Crystal	Case	Theory	Remark	Energy required for removal at the least strongly held site found, any ligands being taken from the surface [eV]
Si0.5Ge0.5(100)-(2×1), with one Cl on each dimer atom, after adsorbing 3.3 O per nm²	removal of one surface atom as SiCl(g), 1.23 nm² cell	HSE06//r2SCAN+rVV10	not checked against measurements; a rebuilt layer, which a real surface needn't reach; an upper bound; one random arrangement of the alloy	5.43
initially unpassivated aluminum (100) surface with fluorine adsorbed to an areal density of 0.8 atoms/nm²	removal of one surface atom as Al(g), 1.27 nm² surface cell	r2SCAN+rVV10	not checked against measurements; an upper bound	4.14